First-principles data

With r²SCAN, we obtain for Th substituting for Ir at the Σ5 (210)[001] symmetric tilt grain boundary in fcc Ir (one Th atom per 0.17 nm² of boundary, pulled along its normal at 0 K with the lateral lattice held, 30-site bicrystal 3.9 Å across at its narrowest with boundaries 13 Å apart, strain counted from the clean bicrystal's length) a distance between the Ir-Ir neighbours that the load stretches most (at the highest stress) of 3.87 Å, a radius of the largest void, to the nearest nucleus (at the highest stress) of 2.5 Å and a largest lateral slip between neighbouring atoms (at the highest stress) of 0.1 Å.